At the r2SCAN level, HfO2 (hafnium oxide) (P-3m1) shows a D_calc of 8.00 g/cm³ and a crystal binding energy relative to isolated atoms of 7.52 eV/atom. Experimentally, HfO2 (phase not stated) has a density of 10 g/cm³ and a cohesive energy of 7.98 eV per atom (atomization enthalpy at 298 K, from measured heats, thermochemical cycle). At the PBEsol level, In2S3 (indium sulfide) (Pbcn) shows a formation energy per atom of -0.6 eV/atom. In experiments on In2S3 (SOL-A), the formation enthalpy is -85 kcal/mol (298 K). At the HSE06 level, LiTi2N3 (Cmcm) shows a calculated band-gap energy of 0.7 eV. At the r2SCAN level, ScH2Br (R-3m) shows a D_calc of 3.87 g/cm³, an E_compound − E_competing phases of -3 meV per atom and a crystal binding energy relative to isolated atoms of 3.57 eV/atom. At the r2SCAN level, the (110) surface plane of Gd3ZrO5N (Cmc21) shows a surface energy σ of 1.1 J m-2. According to r2SCAN, NaCdZn2AlSe5 (P212121) has a D_calc of 4.73 g/cm³, an E_compound − E_competing phases of 41 meV per atom and a crystal binding energy relative to isolated atoms of 3.08 eV/atom. According to r2SCAN, Bi2O2S (Pnnm) has a V/N of 18 Å3/atom. At the PBEsol level, the (40-1) surface of LaCoAl (C2/m) (no spin) shows a surface energy σ of 1.2 J m-2. At the a learned potential, on a structure that the potential relaxed and DFT didn't level, Ta6NbPdSe (tantalum niobium palladium selenide) (P4/nmm) shows an equilibrium volume V_0 from ML force field relaxation only (no DFT relaxation) of 17.83 Å3/atom, a MLIP formation energy (MLIP-relaxed structure, no DFT relaxation) of -0.273 eV/atom and a ML-potential decomposition energy (negative if stable, structure relaxed by the potential and not by DFT) of 29 meV per atom. At the r2SCAN level, the (10-1) surface plane of Co4SiP3 (Pm) (remark: on the Si side of (10−1), next to Co) shows a r2SCAN E_act for H2_ads dissociation of 0.00 eV. According to r2SCAN, Ca3Al4O9 (Cmm2) has a m_e* of 0.45 m0. At the r2SCAN level, Th4N5 (R-3m) shows a shear modulus μ of 60 GPa and a Young's modulus (Y) of 160 GPa.